Within r2SCAN+rVV10, CuCdPtO₄ (copper cadmium platinum oxide) in P2/m, #10 is found to have a largest atomic magnetic moment of 0.61 μB, a μ_0M_s of 0.00 T and an energy gain of the FM state over the most stable alternative spin configuration of -14 meV per magnetic atom.
Ba2MoO4 in Immm was studied in r2SCAN+U (remark: the magnetic order is undecided), where its largest atomic magnetic moment equals 1.08 μB, its μ_0M_s equals 0.00 T and its modulus of the electron spin polarization P(EF) equals 0.00 %.
Within r²SCAN, high-pressure cubic palladium(II) fluoride is found to have a largest atomic magnetic moment of 1.36 μB, a μ_0M_s of 0.00 T and an energy gain of the FM state over the most stable alternative spin configuration of -90 meV per magnetic atom.
W₃Mn intermetallic in Fm-3m, #225 was studied in r²SCAN, where its largest atomic magnetic moment equals 2.74 μB, its μ_0M_s equals 0.35 T, its modulus of the electron spin polarization P(EF) equals 48 % and its energy gain of the FM state over the most stable alternative spin configuration equals 87 meV per magnetic atom.
Within r²SCAN, triiron aluminide in I4/mmm, #139 is found to have a largest atomic magnetic moment of 2.65 μB, a μ_0M_s of 1.77 T, a modulus of the electron spin polarization P(EF) of 21 % and an energy gain of the FM state over the most stable alternative spin configuration of 137 meV per magnetic atom. Experiment gives Fe3Al (Fm-3m) a saturation magnetisation of 1.1 T (293 K). Experiment gives Fe3Al (bcc, CsCl superlattice) an ordered moment of 1.46 μB (for Fe, Fe I site).
Within r²SCAN, VWN₂ (vanadium tungsten nitride) in Pbcm, #57 (remark: the magnetic order is undecided) is found to have a largest atomic magnetic moment of 1.91 μB and a μ_0M_s of 0.00 T.
FePdAs (iron palladium arsenide) in P2₁/m, #11 was studied in r²SCAN, where its largest atomic magnetic moment equals 2.63 μB, its μ_0M_s equals 0.00 T, its modulus of the electron spin polarization P(EF) equals 0.00 % and its energy gain of the FM state over the most stable alternative spin configuration equals -57 meV per magnetic atom.
CaMgCoH₆ (calcium magnesium cobalt hydride) in P4/nmm, #129 was studied in r²SCAN, where its largest atomic magnetic moment equals 0.39 μB, its μ_0M_s equals 0.00 T, its modulus of the electron spin polarization P(EF) equals 0.00 % and its energy gain of the FM state over the most stable alternative spin configuration equals -10 meV per magnetic atom.
BiWO₂ (bismuth tungsten oxide) in P2/c, #13 was studied in r²SCAN (remark: the magnetic order is undecided), where its largest atomic magnetic moment equals 0.60 μB, its μ_0M_s equals 0.00 T and its modulus of the electron spin polarization P(EF) equals 0.00 %.
Within r2SCAN+U, copper molybdate in C2/c, #15 (remark: the magnetic order is undecided) is found to have a largest atomic magnetic moment of 0.74 μB, a μ_0M_s of 0.12 T and an energy gain of the FM state over the most stable alternative spin configuration of 0.3 meV per magnetic atom.
Within r²SCAN, titanium(III) oxide in Immm, #71 is found to have a largest atomic magnetic moment of 0.33 μB, a μ_0M_s of 0.00 T and a modulus of the electron spin polarization P(EF) of 0.00 %.
LaBiFe₂O₆ (lanthanum bismuth iron oxide) in R3, #146 was studied in r2SCAN+U, where its largest atomic magnetic moment equals 3.93 μB, its μ_0M_s equals 0.00 T and its energy gain of the FM state over the most stable alternative spin configuration equals -234.1 meV per magnetic atom.
ZnCoS₂ (zinc cobalt sulfide) in Pmc2₁, #26 was studied in r2SCAN+rVV10, where its largest atomic magnetic moment equals 2.25 μB, its μ_0M_s equals 0.00 T and its energy gain of the FM state over the most stable alternative spin configuration equals -118 meV per magnetic atom.
PbMnO3 in R3m was studied in r2SCAN+U, where its largest atomic magnetic moment equals 2.61 μB, its μ_0M_s equals 0.53 T, its modulus of the electron spin polarization P(EF) equals 76 % and its energy gain of the FM state over the most stable alternative spin configuration equals 16 meV per magnetic atom.
LaMoO3 in R-3 was studied in r2SCAN+U, where its largest atomic magnetic moment equals 1.77 μB, its μ_0M_s equals 0.00 T and its energy gain of the FM state over the most stable alternative spin configuration equals -6 meV per magnetic atom.
MnCoNaGeO₆ in P312, #149 was studied in r²SCAN (remark: the magnetic order is undecided), where its largest atomic magnetic moment equals 2.59 μB, its μ_0M_s equals 0.00 T and its energy gain of the FM state over the most stable alternative spin configuration equals -5 meV per magnetic atom.
ferric oxide in C2/m, #12 was studied in r2SCAN+U, where its largest atomic magnetic moment equals 3.81 μB, its μ_0M_s equals 0.00 T and its energy gain of the FM state over the most stable alternative spin configuration equals -249.8 meV per magnetic atom. Measurements on Fe2O3 (α, R-3c) find an ordered moment of 4.9 μB (for Fe). Measurements on Fe2O3 (γ) find a saturation magnetisation of 0.524 T (298 K).
Within r²SCAN, Lu₅YN₄ (lutetium yttrium nitride) in P-3m1, #164 (remark: the magnetic order is undecided) is found to have a largest atomic magnetic moment of 0.42 μB, a μ_0M_s of 0.07 T, a modulus of the electron spin polarization P(EF) of 10 % and an energy gain of the FM state over the most stable alternative spin configuration of 1 meV per magnetic atom.
SrMn4Be10As10 in C2/m was studied in r²SCAN, where its largest atomic magnetic moment equals 4.39 μB, its μ_0M_s equals 0.00 T and its energy gain of the FM state over the most stable alternative spin configuration equals -34 meV per magnetic atom.
LiCoCu₂ intermetallic in P-6m2, #187 was studied in r²SCAN (remark: the magnetic order is undecided), where its largest atomic magnetic moment equals 1.90 μB, its μ_0M_s equals 0.00 T, its modulus of the electron spin polarization P(EF) equals 0.00 % and its energy gain of the FM state over the most stable alternative spin configuration equals -2 meV per magnetic atom.
Na₂BaTe (sodium barium telluride) in I4/mmm, #139 was studied in r2SCAN+rVV10 (remark: the magnetic order is undecided), where its largest atomic magnetic moment equals 0.04 μB, its μ_0M_s equals 0.02 T and its modulus of the electron spin polarization P(EF) equals 5 %.
Within r²SCAN, CaMo3O6 in Cm is found to have a largest atomic magnetic moment of 0.54 μB and a μ_0M_s of 0.00 T.
Na₄GaVO₄ (sodium gallium vanadium oxide) in R-3m, #166 was studied in r2SCAN+U, where its largest atomic magnetic moment equals 1.77 μB, its μ_0M_s equals 0.02 T, its modulus of the electron spin polarization P(EF) equals 26 % and its energy gain of the FM state over the most stable alternative spin configuration equals -37 meV per magnetic atom.
graftonite ferrous phosphate in P2₁/c, #14 was studied in r2SCAN+U, where its largest atomic magnetic moment equals 3.40 μB, its μ_0M_s equals 0.00 T and its energy gain of the FM state over the most stable alternative spin configuration equals -6 meV per magnetic atom.
Within r2SCAN+U, Zn₃NiO₄ (zinc nickel oxide) in Cmc2₁, #36 is found to have a largest atomic magnetic moment of 1.66 μB, a μ_0M_s of 0.00 T and an energy gain of the FM state over the most stable alternative spin configuration of -2 meV per magnetic atom.
Within r²SCAN, LiFe3Te4 in P-43m is found to have a largest atomic magnetic moment of 3.52 μB, a μ_0M_s of 0.15 T and an energy gain of the FM state over the most stable alternative spin configuration of -224 meV per magnetic atom.
CuMg3O4 in I4/mmm was studied in r2SCAN+U+rVV10, where its largest atomic magnetic moment equals 0.63 μB, its μ_0M_s equals 0.00 T and its energy gain of the FM state over the most stable alternative spin configuration equals -122 meV per magnetic atom.
Within r²SCAN, spinel Ti₂MnO₄ is found to have a largest atomic magnetic moment of 3.86 μB, a μ_0M_s of 0.45 T, a modulus of the electron spin polarization P(EF) of 93 % and an energy gain of the FM state over the most stable alternative spin configuration of 4 meV per magnetic atom.
Y₈Cu₇MgO₂₀ (yttrium copper magnesium oxide) in P1, #1 was studied in r2SCAN+U (remark: the magnetic order is undecided), where its largest atomic magnetic moment equals 0.67 μB, its μ_0M_s equals 0.02 T and its energy gain of the FM state over the most stable alternative spin configuration equals 0.0 meV per magnetic atom.
Within r2SCAN+rVV10, Mn3VS4 in Pm-3m is found to have a largest atomic magnetic moment of 4.25 μB, a μ_0M_s of 0.00 T and an energy gain of the FM state over the most stable alternative spin configuration of -144 meV per magnetic atom.
Within r2SCAN+rVV10, MgInN₂ (magnesium indium nitride) in I-42d, #122 is found to have a largest atomic magnetic moment of 0.44 μB, a μ_0M_s of 0.20 T, a modulus of the electron spin polarization P(EF) of 100 % and an energy gain of the FM state over the most stable alternative spin configuration of 16 meV per magnetic atom.
Within r²SCAN, Co3Ni2Pt in Cmmm is found to have a largest atomic magnetic moment of 2.07 μB, a μ_0M_s of 1.28 T, a modulus of the electron spin polarization P(EF) of 55 % and an energy gain of the FM state over the most stable alternative spin configuration of 128 meV per magnetic atom.